HSE06 predicts that a neutral vacancy on the Ca sublattice in Ca2Ag3Ga4Al (P-4m2) (vs. pure elements, 30 atoms/cell) (remark: doubtful: it includes the strain energy of another functional's geometry) has a formation energy E_f of 3.13 eV.
HSE06 gives a neutral vacancy on the Se sublattice (site 1 of 2) in Cu2ZnSiSe3Te (Cm) (vs. pure elements, 32 atoms/cell) (remark: doubtful: it includes the strain energy of another functional's geometry) a formation energy E_f of 2.74 eV.
MS2 gives neutral antisite Sn on the Hf sublattice in HfSnS2Te2 (Imma) (vs. pure elements, 24 atoms/cell) (remark: doubtful: it includes the strain energy of another functional's geometry) a formation energy E_f of 2.73 eV.
SCAN+rVV10 predicts that a neutral vacancy on the Ta sublattice in TaWCr4 (F-43m) (vs. pure elements, 24 atoms/cell) has a formation energy E_f of 3.83 eV.